Q: What does r²SCAN+rVV10 give for the (110) surface of WPt2Ni2 (space group C2/m, monoclinic) (9.5 Å film)?
A: The E_vac − EF is 5.12 eV.

Task: estimate the PBEsol+D3 result for SrSbO3 (space group C2/m) (remark: doubtful).
Answer: direction-averaged hole mass mh (harmonic mean) 0.880 m0

Q: What does r²SCAN+SOC give for the (001) surface of InAl8 (space group I4/mmm, tetragonal) (8.0 Å film)?
A: The theoretical VBM–CBM gap is 0.00 eV.

Q: What does EAM (force field) give for W5Ag (space group Cmmm, orthorhombic)?
A: The wavenumber of the lowest-lying optical phonon at the Brillouin zone centre (negative if imaginary) is 114.6 1/cm.

Q: What does BEEF-vdW give for the (010) surface of MgHf5N6 (space group C2/m, monoclinic) (9.5 Å film)?
A: The E_vac − EF is 3.66 eV.

Q: What does HISS give for Br_Te (next to 3 Ag and 3 Sb) in Ag4GeSb3Te8 (space group R-3m, rhombohedral) (1 in 16)?
A: The mean density of states in a window of roughly ±0.4 eV centred on EF is 0.180 states/eV per atom.

Task: estimate the DFT (PBEsol) result for LuNbO4 (space group I4_1/amd, tetragonal).
Answer: average volume per atom 13.9 Å^3/atom

Task: estimate the DFT (LDA) result for Pb_In (site 6 of 6) in In6GaAs7 (space group Cm, monoclinic) (1 in 18).
Answer: theoretical HOMO-LUMO gap 0.000 eV

Task: estimate the DFT (r2SCAN) result for La4Pt2Pd6Al7Ni (space group P-42m, tetragonal) (far pair).
Answer: shortest Ni···Ni pair distance d_min 6.183 Å

Q: What does DFT (r2SCAN) give for Au_Co in VIrCoGa (space group F-43m, cubic) (1 in 8)?
A: The ΔE_sub is 1.82 eV.

Task: estimate the r²SCAN+rVV10 result for a two-dimensional structure of ordered GeS0.5Te0.5 (space group Pmc2_1, orthorhombic) (1 layer).
Answer: average nearest-neighbor distance 2.492 Å, geometric thickness (center to center of the outermost atoms) 2.659 Å, lattice constant a 3.897 Å and unit cell dimension b 4.544 Å

Q: What does DFT (r2SCAN) give for La2PdNi3As4 (space group P-4m2, tetragonal) (remark: doubtful: the average over energy may be far from the value at the Fermi level itself, and can even change the other way)?
A: The mean density of states in a window of roughly ±0.4 eV centred on EF is 0.468 states/eV per atom.

Task: estimate the DFT (PBEsol) result for Al substituting for Ge in MnCo2Ge (space group Fm-3m) (1 in 8).
Answer: ΔE_sub -0.47 eV

Task: estimate the DFT (r2SCAN) result for the (100) surface of SrRuP (space group P4/nmm, tetragonal) (10.0 Å film).
Answer: E_vac − EF 3.33 eV

Task: estimate the TASK result for the (110) surface of Sr2MgAu (space group P4/mmm, tetragonal) (10.8 Å film).
Answer: E_vac − EF 1.82 eV

Q: What does DFT (r2SCAN) give for Mo substituting for W in WRh3 (space group P63/mmc) (1 in 6)?
A: The ΔE_sub is 0.07 eV.

Task: estimate the HSE06+D3 result for a two-dimensional structure of Li2H6PtO6 (space group P-3, trigonal) (2 layers).
Answer: electron affinity 0.83 eV

Task: estimate the SevenNet-0 (machine-learned potential) result for Ru substituting for Ti in half-Heusler TiPtGe (space group F-43m) (1 in 8).
Answer: ΔE_sub 3.07 eV

Task: estimate the DFT (PBEsol) result for the (100) surface of KNa2P (space group Pmmn, orthorhombic) (19.6 Å film).
Answer: electron affinity 3.05 eV

Q: What does LAK give for Cd_Cu in CuF3 (space group R-3c, rhombohedral) (1 in 8) (remark: doubtful: it includes the strain energy of another functional's geometry)?
A: The ΔE_sub is -0.96 eV.

Q: What does DFT (PBEsol) give for a neutral Ni-on-Cu antisite in CoNi3CuAl5 (space group P4mm) (40-atom cell, from the pure elements)?
A: The formation enthalpy is -0.85 eV.

Q: What does DFT (PBEsol) give for the (100) surface of ZrTiCu (space group P4/nmm, tetragonal) (7.6 Å film)?
A: The surface formation energy is 2.17 J m⁻².

Task: estimate the DFT (PBEsol) result for the (010) surface of Nb3WMo6 (space group P2_1/m, monoclinic) (8.9 Å film).
Answer: surface formation energy 3.01 J m⁻²

Q: What does SCAN+rVV10 give for the (100) surface of Al5P4Sb (space group I-4) (4.4 Å film)?
A: The ionisation energy is 5.27 eV.